First-principles data

[HSE06@PBE] SnO2 (space group P63/mmc): computed band gap = 3.52 eV; vs measured: SnO2 (tetragonal, P42/mnm): band gap 3.6 eV